| crystal | space group | system | method | remark | result |
|---|---|---|---|---|---|
| Hf0.25Zr0.75O2 (Pca2₁) doped with Ti at 3.12% of the cation sublattice | - | 0 GPa, Zr24Hf7TiO64 quasirandom supercell, single configuration | r2SCAN+rVV10 | - | density 6.972 g/cm^3; effective phonon frequency of the polar modes 302 cm^-1 |
| hexagonal Al3Y | P6_3/mmc, no. 194 | chemical (antisite) disorder, chemical long-range order 0.75 on a scale from 0 for random to 1 for ordered | GGA-PBEsol | the lattice partly rebuilt itself on relaxing | density 3.61 g/cm^3; relative volume difference from the pristine crystal with the same number of sites (uncertain by 0.5 percentage points or more) 2.0 % |
| cubic molybdenum (Mo) | Im-3m, no. 229 | random substitution of molybdenum by vanadium, 25.0 defects per 100 lattice sites | GGA-PBEsol | - | density 9.61 g/cm^3; relative volume difference from the pristine crystal with the same number of sites (uncertain by 0.5 percentage points or more) -3.8 % |
| Al | Fm-3m | randomly placed Ge atoms on Al sites, 25.0 per 100 lattice sites | GGA-PBEsol | - | density 3.80 g/cm^3; relative volume difference from the pristine crystal with the same number of sites (uncertain by 0.5 percentage points or more) 3.4 % |
| solid Cr(C10H15N)(CO)3 (C10H15N has SMILES CC(c1ccccc1)N(C)C) | - | molecular crystal, space group P212121, 4 formula units per primitive cell | rev-vdW-DF2 | - | density 1.458 g/cm^3; minimum cell length 10.582 angstrom; second-shortest cell length 10.786 angstrom; longest unit-cell edge 11.384 angstrom; lowest zone-centre optical phonon wavenumber 28 cm^-1 |
| cubic scandium trialuminide (Al3Sc) | Pm-3m, no. 221 | random substitution of scandium by tantalum, Sc-site fraction 23%, overall site fraction 5.8/100 | GGA-PBEsol | - | density 3.94 g/cm^3; relative volume difference from the pristine crystal with the same number of sites (uncertain by 0.5 percentage points or more) -2.2 % |
| polar orthorhombic (Pca21) Hf0.5Zr0.5O2 with Sr on 3.12% of the cation sites and Ta on 6.25% of the cation sites | - | stress-free, one quasi-random Zr15Hf14Ta2SrO64 cell | r2SCAN+rVV10 | - | density 8.233 g/cm^3; effective phonon frequency of the polar modes 303 cm^-1 |
| cubic trinickel aluminide (Ni3Al) | Pm-3m, no. 221 | Al lattice sites left vacant at random, defect site fraction 5.8/100 overall, 23% on Al sites, spin-polarized with FM initial guess | GGA-PBEsol | - | density 7.76 g/cm^3; relative volume difference from the pristine crystal with the same number of sites (uncertain by 0.5 percentage points or more) -2.9 % |